Calculated properties

- CdSe in R-3m, in the unit cell of CdTe: r2SCAN+D3(BJ) elastic stiffness constant C44 1.64 GPa
- Sr2RhCdN in P4/mmm: MACE-MPA-0 (machine-learned potential) elastic stiffness constant C44 25.48 GPa, Poisson's ratio ν_H in the Hill approximation 0.286, polycrystalline longitudinal elastic wave velocity v_l 3.831 km/s, polycrystalline transverse sound velocity 2.096 km/s, θ_D^el 241.8 K
- SnZnS2 in P-3m1: PBEsol elastic stiffness constant C44 31.00 GPa, Poisson's ratio ν_H in the Hill approximation 0.322, polycrystalline longitudinal elastic wave velocity v_l 4.589 km/s, polycrystalline transverse sound velocity 2.350 km/s, θ_D^el 290.0 K
- FePd3Ni12 in P4/mmm: MACE-MPA-0 (machine-learned potential) elastic stiffness constant C44 122.6 GPa, Poisson's ratio ν_H in the Hill approximation 0.303, polycrystalline longitudinal elastic wave velocity v_l 5.793 km/s, polycrystalline transverse sound velocity 3.081 km/s, θ_D^el 449.0 K
- CoNi2In in P4/mmm: r2SCAN (remark: doubtful) elastic stiffness constant C44 85.41 GPa, Poisson's ratio ν_H in the Hill approximation 0.351
- CaCu in Pm-3m: PBEsol elastic stiffness constant C44 25.29 GPa, Poisson's ratio ν_H in the Hill approximation 0.280, polycrystalline longitudinal elastic wave velocity v_l 4.231 km/s, polycrystalline transverse sound velocity 2.338 km/s, θ_D^el 279.3 K
- Pt8Cu in I4/mmm: MACE-MPA-0 (machine-learned potential) elastic stiffness constant C44 84.12 GPa, Poisson's ratio ν_H in the Hill approximation 0.380, polycrystalline longitudinal elastic wave velocity v_l 4.074 km/s, polycrystalline transverse sound velocity 1.792 km/s, θ_D^el 242.7 K
- SrPdIn in P-62m: PET-OMat-S (machine-learned potential) elastic stiffness constant C44 28.68 GPa, Poisson's ratio ν_H in the Hill approximation 0.324, polycrystalline longitudinal elastic wave velocity v_l 3.435 km/s, polycrystalline transverse sound velocity 1.754 km/s, θ_D^el 198.6 K
- LuSbO4 in I41/amd: PBEsol elastic stiffness constant C44 55.18 GPa, Poisson's ratio ν_H in the Hill approximation 0.348, polycrystalline longitudinal elastic wave velocity v_l 5.332 km/s, polycrystalline transverse sound velocity 2.576 km/s, θ_D^el 356.6 K
- Ta2W3Co4 in P-3m1: EAM (force field) elastic stiffness constant C44 54.67 GPa, Poisson's ratio ν_H in the Hill approximation 0.354, polycrystalline longitudinal elastic wave velocity v_l 4.410 km/s, polycrystalline transverse sound velocity 2.098 km/s, θ_D^el 288.9 K
- La3Ga in P4/mmm: PET-OMat-S (machine-learned potential) elastic stiffness constant C44 28.24 GPa, Poisson's ratio ν_H in the Hill approximation 0.279, polycrystalline longitudinal elastic wave velocity v_l 3.047 km/s, polycrystalline transverse sound velocity 1.688 km/s, θ_D^el 176.6 K
- CsInZnF6 in P312: PET-MAD-S 1.6+D3(BJ) (machine-learned potential) elastic stiffness constant C44 13.33 GPa, Poisson's ratio ν_H in the Hill approximation 0.346, polycrystalline longitudinal elastic wave velocity v_l 3.555 km/s, polycrystalline transverse sound velocity 1.726 km/s, θ_D^el 217.0 K